compound, symmetry, theory, Nv*K* for holes (HSE06), valence-band DOS effective mass md* from HSE06 [m_0], hole mass mh along the lowest-mass direction with the HSE06 hybrid functional [m_0], maximum effective mass of holes over all directions with the HSE06 hybrid functional [m_0], smallest HSE06-calculated vertical energy distance from the hole band to the next band near the VB edge [eV], assured valence-band Fermi surface complexity factor Nv*K* from HSE06
Ba6CdSn3Nb2O18, P-3m1, HSE, 3.4, 6.12, 2.32, 3.87, 0.00, 3.4